DFT results

When the formation of [Cd(C<sub>6</sub>H<sub>5</sub>O<sub>7</sub>)(H<sub>2</sub>O)<sub>5</sub>]⁻ from [Cd(H<sub>2</sub>O)<sub>7</sub>]²⁺ and C<sub>6</sub>H<sub>5</sub>O<sub>7</sub>³⁻ with release of 2 H<sub>2</sub>O in aqueous solution (ligand, in any protonation state: citrate) is calculated with ωB97M-V/SMD//B3LYP-D4 with no outer waters (remark: this method missed its lab check; the method's mean absolute error on like measurements is 8.1 log units), the binding constant expressed as log10 K at 25 °C is 15.2 and the Δ<sub>r</sub>G° at 25 °C is -86.9 kJ mol⁻¹.
We ran r²SCAN+rVV10 on rescaled rev-vdW-DF2 geometries on a layer of atomic O on the Al-terminated θ-CuAl2(001) surface (9.6 O atoms/nm²) (remark: the same calculation in rev-vdW-DF2 missed its lab check on pure metals; the layer reconstructs the surface, and other reconstructions may be lower) and found that its mean adsorption energy per O atom (O taken from gaseous H2O minus H2, negative if exothermic) is -2.28 eV.